Simulation summary

DFT (PBEsol) run on HgRb₂GeSe₄ (#121), (001) face, 6.9 Å film finished: workfunction = 5.45 eV
DFT (PBEsol) run on EuBaH₂Cl₂ (#74) finished: formation enthalpy = -1.62 eV/atom
HSE06 hybrid DFT run on InTaO4 (Cmmm), (100) surface, 6.8 Å film finished: surface energy per unit area = 1.70 J/m2
HSE06 hybrid DFT run on Cs2CdAsH (P21/m), (100) surface, 14.5 Å film finished: calculated band gap = 1.64 eV
r²SCAN+D3(BJ)-ATM run on Zn₂MgO₃ (#164), (10-10) face, 10.4 Å film finished: E_vac − E_VBM = 5.28 eV
DFT (PBEsol) run on Ga₃Co₃Ge (#166), neutral Co(Ge) center, 28-atom cell finished: near-Fermi-level density of states (DOS, window half-width ≈ 0.4 eV) = 0.707 states/eV per atom, spin polarisation near the Fermi level = -19.02 %, net μ_spin per cell = 5.157 Bohr magnetons, max. atomic spin moment ms = 1.284 Bohr magnetons
HSE06 hybrid DFT run on AgIrSc₂ (#225), (110) face, 6.9 Å film finished: workfunction = 3.79 eV
PET-MAD-S 1.6+D3(BJ) (machine-learned potential) run on Po₃Bi₂ (#166), isolated sheet, 2 layers finished: energy of cleavage = 0.54 J/m2